WMoSe4 (P-6m2) by PBE+D3(BJ) => lattice constant a 3.279 Å, lattice constant c 12.76 Å, density 8.325 g/cm³, mean distance to the nearest neighbour 2.532 Å, shortest distance from W to its first shell of neighbours 2.536 Å, longest distance from W to its first shell of neighbours 2.536 Å
spinel Co3S4, ε_biax = +1.5% in the (110) plane, all other strains zero by r2SCAN => density of states within about 0.4 eV of the Fermi level 0.687 states/eV per atom